MoSnS₄ (Cmmm)
functional: r2SCAN
ΔH_f: -0.37 eV/atom

EuCu₂P₄ (Fddd)
functional: PBE+U
mean atomic volume: 18.3 Å3/atom

TiO₂ (titanium(IV) oxide) (Fm3̄m), keeping the HfO₂ lattice
functional: PET-MAD-S 1.6 (machine-learned potential)
single-crystal elastic constant C11: 420.7 GPa
single-crystal elastic constant C12: -11.53 GPa
single-crystal elastic constant C44: -2.25 GPa

In₃AlP₂Sb₂ (R3m), +0.5% [112̄0] uniaxial strain
functional: PBE
E_strain: 0.080 meV per atom
σ (uniaxial, tension positive): 0.236 GPa

SnGe (P6₃mc), -1.2% [0001] uniaxial strain
functional: MACE-MPA-0 (machine-learned potential)
remark: without LO-TO splitting
highest Γ-point phonon frequency: 191 1/cm

In₂GaYN₄ (Pm)
functional: LDA
average electron effective mass: 0.12 m₀

bcc elemental antimony
functional: PBE+D3(BJ)
remark: doubtful
density of electronic states g(E) within roughly 0.4 eV on either side of the Fermi level: 0.602 states/eV per atom

RuCo (P3m1)
functional: r2SCAN
remark: doubtful
mean atomic volume: 12.3 Å3/atom

Sc₄InN₅ (R3̄m), biaxial ε_∥ = +1%, (0001) plane
functional: WC
hole effective mass (harmonic mean over directions): 0.580 m₀

In₆AlP₅As₂ (R3m), ε_biax = +3% in the (0001) plane, all other strains zero
functional: PET-OMat-S (machine-learned potential)
E_strain: 19.25 meV per atom
mean in-plane normal stress in the tension-positive convention: 3.640 GPa

CrMn2GaN (P4/mmm), -3% biaxial strain in the (001) plane, other dimensions held
functional: LDA
density of electronic states g(E) within roughly 0.2 eV on either side of the Fermi level: 0.951 states/eV per atom
spin polarization near E_F: 17.52 %
maximum spin magnetic moment on a single atom: 0.681 μB
mean in-plane normal stress in the tension-positive convention: -24.24 GPa

Ga₂ScInN₄ (P2/m)
functional: r2SCAN
theoretical density: 6.863 g cm⁻³
avg. NN distance r_NN: 2.161 Å
length of lattice vector a: 5.380 Å
cell length b: 3.137 Å
cell length c: 5.396 Å
β angle of the conventional unit cell: 109.3 °